We ran DFT (r2SCAN) on MnPt$_5$Ag$_2$ [I4/mmm] and found that its Bader partial charge averaged over Mn sites is 1.14 e, its Bader partial charge averaged over Pt sites is -0.32 e and its Bader partial charge averaged over Ag sites is 0.23 e.